Simulation summary

1. MgP4Si2Zn (I-4), 600 K: DFT (r2SCAN) lattice thermal conductivity 8.8 W/(m K), isotopically pure lattice thermal conductivity 8.9 W/(m K), lattice thermal conductivity in 100 nm grains 4.3 W/(m K), lattice thermal diffusivity 4.4 mm²/s, isochoric heat capacity 1.98 MJ/(m³ K), heat capacity weighted anharmonic linewidth percent of frequency 1.6
2. BaAgScTe3 (Cmcm), at 300 K: r2SCAN+rVV10 lattice thermal conductivity (a) 1.8 W/(m K), lattice thermal conductivity (b) 0.94 W/(m K), lattice thermal conductivity (c) 1.1 W/(m K)
3. FeMnO8P2 (Pmn21), 600 K: r2SCAN+U lattice thermal conductivity 2.5 W/(m K), isotopically pure lattice thermal conductivity 2.5 W/(m K), lattice thermal conductivity in 100 nm grains 2.2 W/(m K), lattice thermal diffusivity 0.81 mm²/s, isochoric heat capacity 3.10 MJ/(m³ K), heat capacity weighted anharmonic linewidth percent of frequency 4.6
4. rhodium niobium oxide (RhNbO4) (P2/c), 600 K: DFT (r2SCAN) lattice thermal conductivity 6.6 W/(m K), isotopically pure lattice thermal conductivity 6.6 W/(m K), lattice thermal conductivity in 100 nm grains 4.9 W/(m K), lattice thermal diffusivity 1.9 mm²/s, isochoric heat capacity 3.46 MJ/(m³ K), heat capacity weighted anharmonic linewidth percent of frequency 3.4
5. GaRhO3 (R-3), at 600 K: DFT (r2SCAN) lattice thermal conductivity (a) 8.9 W/(m K), lattice thermal conductivity (b) 8.9 W/(m K), lattice thermal conductivity (c) 7.7 W/(m K)
6. As4CdIn2Si (I-42m), 300 K: r2SCAN+rVV10 lattice thermal conductivity 8.6 W/(m K), isotopically pure lattice thermal conductivity 8.7 W/(m K), lattice thermal conductivity in 100 nm grains 3.5 W/(m K), lattice thermal diffusivity 5.8 mm²/s, isochoric heat capacity 1.49 MJ/(m³ K), heat capacity weighted anharmonic linewidth percent of frequency 0.95
7. LaIrO3 (Pnma), at 600 K: DFT (r2SCAN) lattice thermal conductivity (a) 3.7 W/(m K), lattice thermal conductivity (b) 3.0 W/(m K), lattice thermal conductivity (c) 3.1 W/(m K)
8. MgNiF5 (P21/c), at 300 K: r2SCAN+U lattice thermal conductivity 3.4 W/(m K), isotopically pure lattice thermal conductivity 3.4 W/(m K), lattice thermal conductivity in 100 nm grains 2.7 W/(m K), lattice thermal diffusivity 1.1 mm²/s, isochoric heat capacity 2.98 MJ/(m³ K), heat capacity weighted anharmonic linewidth percent of frequency 2.9
9. manganese titanium oxide (Mn3TiO8) (P63mc), 300 K: r2SCAN+U lattice thermal conductivity (a) 25 W/(m K), lattice thermal conductivity (b) 25 W/(m K), lattice thermal conductivity (c) 16 W/(m K)
10. strontium magnesium molybdenum oxide (Sr2MgMoO6) (P21/c), 300 K: DFT (r2SCAN) lattice thermal conductivity 2.6 W/(m K), isotopically pure lattice thermal conductivity 2.6 W/(m K), lattice thermal conductivity in 100 nm grains 2.3 W/(m K), lattice thermal diffusivity 0.98 mm²/s, isochoric heat capacity 2.65 MJ/(m³ K), heat capacity weighted anharmonic linewidth percent of frequency 3.2
11. Al2B2CaO7 (R-3c), 600 K: DFT (r2SCAN) lattice thermal conductivity (a) 2.4 W/(m K), lattice thermal conductivity (b) 2.4 W/(m K), lattice thermal conductivity (c) 2.0 W/(m K)
12. calcium iron nitride (Ca3FeN3) (P63/m), 300 K: DFT (r2SCAN) lattice thermal conductivity (a) 5.3 W/(m K), lattice thermal conductivity (b) 5.3 W/(m K), lattice thermal conductivity (c) 8.2 W/(m K)
13. strontium chromium molybdenum oxide (Sr4CrMoO8) (C2/m), 600 K: r2SCAN+U lattice thermal conductivity 2.9 W/(m K), isotopically pure lattice thermal conductivity 2.9 W/(m K), lattice thermal conductivity in 100 nm grains 2.4 W/(m K), lattice thermal diffusivity 1.0 mm²/s, isochoric heat capacity 2.86 MJ/(m³ K), heat capacity weighted anharmonic linewidth percent of frequency 5.4
14. CsO12Se2V3 (P63), 300 K: DFT (r2SCAN) lattice thermal conductivity 2.0 W/(m K), isotopically pure lattice thermal conductivity 2.0 W/(m K), lattice thermal conductivity in 100 nm grains 1.6 W/(m K), lattice thermal diffusivity 0.92 mm²/s, isochoric heat capacity 2.12 MJ/(m³ K), heat capacity weighted anharmonic linewidth percent of frequency 1.9
15. LiCdBO3 (P-6), at 300 K: DFT (r2SCAN) lattice thermal conductivity (a) 4.3 W/(m K), lattice thermal conductivity (b) 4.3 W/(m K), lattice thermal conductivity (c) 13 W/(m K)
16. sulvanite-type Cu3Te4V, 600 K: r2SCAN+rVV10 lattice thermal conductivity 3.1 W/(m K), isotopically pure lattice thermal conductivity 3.1 W/(m K), lattice thermal conductivity in 100 nm grains 1.8 W/(m K), lattice thermal diffusivity 1.9 mm²/s, isochoric heat capacity 1.64 MJ/(m³ K), heat capacity weighted anharmonic linewidth percent of frequency 2.4
17. N6Si2Sr5 (C2/c), 300 K: DFT (r2SCAN) lattice thermal conductivity 1.6 W/(m K), isotopically pure lattice thermal conductivity 1.6 W/(m K), lattice thermal conductivity in 100 nm grains 1.4 W/(m K), lattice thermal diffusivity 0.85 mm²/s, isochoric heat capacity 1.93 MJ/(m³ K), heat capacity weighted anharmonic linewidth percent of frequency 2.4
18. Ca2NiCoSi4O12 (C2), at 600 K: r2SCAN+U lattice thermal conductivity (a) 3.2 W/(m K), lattice thermal conductivity (b) 2.9 W/(m K), lattice thermal conductivity (c) 5.6 W/(m K)
19. magnesium mercury telluride (MgHgTe2) (I-42d), 300 K: r2SCAN+rVV10 lattice thermal conductivity (a) 0.67 W/(m K), lattice thermal conductivity (b) 0.67 W/(m K), lattice thermal conductivity (c) 0.71 W/(m K)
20. wurtzite CdS (P63mc), at 300 K: r2SCAN+rVV10 lattice thermal conductivity (a) 10 W/(m K), lattice thermal conductivity (b) 10 W/(m K), lattice thermal conductivity (c) 11 W/(m K) [measured: thermal conductivity 14 W/(m K) (greenockite, in the basal plane), thermal conductivity 16 W/(m K) (greenockite, along c)]
21. B2Na4O5 (C2/c), 300 K: DFT (r2SCAN) lattice thermal conductivity 2.1 W/(m K), isotopically pure lattice thermal conductivity 2.1 W/(m K), lattice thermal conductivity in 100 nm grains 1.9 W/(m K), lattice thermal diffusivity 0.80 mm²/s, isochoric heat capacity 2.61 MJ/(m³ K), heat capacity weighted anharmonic linewidth percent of frequency 4.1
22. O8P2SrZr (P-1), 600 K: DFT (r2SCAN) lattice thermal conductivity 1.2 W/(m K), isotopically pure lattice thermal conductivity 1.2 W/(m K), lattice thermal conductivity in 100 nm grains 1.2 W/(m K), lattice thermal diffusivity 0.45 mm²/s, isochoric heat capacity 2.75 MJ/(m³ K), heat capacity weighted anharmonic linewidth percent of frequency 6.6
23. Hg2GeSiP4 (I-4), at 300 K: DFT (r2SCAN) lattice thermal conductivity (a) 2.6 W/(m K), lattice thermal conductivity (b) 2.6 W/(m K), lattice thermal conductivity (c) 2.3 W/(m K)
24. strontium nickel rhodium oxide (Sr2NiRhO6) (I4/m), 300 K: r2SCAN+U lattice thermal conductivity (a) 2.1 W/(m K), lattice thermal conductivity (b) 2.1 W/(m K), lattice thermal conductivity (c) 2.5 W/(m K)
25. rubidium cerium scandium sulfide (Rb2CeSc2S6) (C2/m), 600 K: r2SCAN+rVV10 lattice thermal conductivity 1.1 W/(m K), isotopically pure lattice thermal conductivity 1.1 W/(m K), lattice thermal conductivity in 100 nm grains 0.96 W/(m K), lattice thermal diffusivity 0.74 mm²/s, isochoric heat capacity 1.49 MJ/(m³ K), heat capacity weighted anharmonic linewidth percent of frequency 4.1
26. grattarolaite (Fe3O7P), 600 K: r2SCAN+U lattice thermal conductivity (a) 2.1 W/(m K), lattice thermal conductivity (b) 2.1 W/(m K), lattice thermal conductivity (c) 2.2 W/(m K)
27. FeLiO4P (Cmcm), 600 K: r2SCAN+U lattice thermal conductivity (a) 3.3 W/(m K), lattice thermal conductivity (b) 3.5 W/(m K), lattice thermal conductivity (c) 3.5 W/(m K)
28. vanadium sulfide (VS) (Cmcm), 600 K: DFT (r2SCAN) lattice thermal conductivity 8.8 W/(m K), isotopically pure lattice thermal conductivity 8.8 W/(m K), lattice thermal conductivity in 100 nm grains 6.2 W/(m K), lattice thermal diffusivity 3.4 mm²/s, isochoric heat capacity 2.56 MJ/(m³ K), heat capacity weighted anharmonic linewidth percent of frequency 1.9
29. cadmium beryllium telluride (CdBeTe2) (Cm), 300 K: r2SCAN+rVV10 lattice thermal conductivity 5.8 W/(m K), isotopically pure lattice thermal conductivity 6.0 W/(m K), lattice thermal conductivity in 100 nm grains 2.9 W/(m K), lattice thermal diffusivity 4.3 mm²/s, isochoric heat capacity 1.36 MJ/(m³ K), heat capacity weighted anharmonic linewidth percent of frequency 0.97
30. silver scandium tungsten oxide (AgScW2O8) (C2/c), 600 K: DFT (r2SCAN) lattice thermal conductivity (a) 2.0 W/(m K), lattice thermal conductivity (b) 1.4 W/(m K), lattice thermal conductivity (c) 2.9 W/(m K)
31. Br2HLa (P63/mmc), 300 K: r2SCAN+rVV10 lattice thermal conductivity (a) 9.0 W/(m K), lattice thermal conductivity (b) 9.0 W/(m K), lattice thermal conductivity (c) 1.2 W/(m K)
32. MgMnGe2O6 (C2/c), at 600 K: r2SCAN+U lattice thermal conductivity 4.1 W/(m K), isotopically pure lattice thermal conductivity 4.1 W/(m K), lattice thermal conductivity in 100 nm grains 3.2 W/(m K), lattice thermal diffusivity 1.2 mm²/s, isochoric heat capacity 3.32 MJ/(m³ K), heat capacity weighted anharmonic linewidth percent of frequency 3.6